* LaPdZnGe2 (I-4m2): r2SCAN electric field gradient Vzz at La 1.74 ×10²¹ V/m², asymmetry parameter of the electric field gradient at La 0.00, absolute value of eQV_zz/h at the lanthanum nucleus 8.68 MHz, highest pure quadrupole resonance frequency of lanthanum 1.86 MHz, electric field gradient Vzz at Pd -2.83 ×10²¹ V/m², asymmetry parameter of the electric field gradient at Pd 0.00
* Sr3Ag2Sn3 (Cmcm): r2SCAN electric field gradient Vzz at Ag 7.13 ×10²¹ V/m², asymmetry parameter of the electric field gradient at Ag 0.44
* CuZn₂Ga (P4/mmm): r2SCAN electric field gradient Vzz at Cu -2.01 ×10²¹ V/m², asymmetry parameter of the electric field gradient at Cu 0.00, absolute value of eQV_zz/h at the copper nucleus 10.7 MHz, highest pure quadrupole resonance frequency of copper 5.34 MHz, electric field gradient Vzz at Zn -4.06 ×10²¹ V/m², asymmetry parameter of the electric field gradient at Zn 0.00
* La4IrGe2 (C2/m): r2SCAN electric field gradient Vzz at Ge 10.9 ×10²¹ V/m², asymmetry parameter of the electric field gradient at Ge 0.32, absolute value of eQV_zz/h at the germanium nucleus 51.5 MHz, highest pure quadrupole resonance frequency of germanium 8.52 MHz